## rhombohedral MoTaN in #160
PBE results
lattice constant a: 2.964 Å
lattice constant c: 15.18 Å
density: 12.54 g/cm³
mean distance to the nearest neighbour: 2.158 Å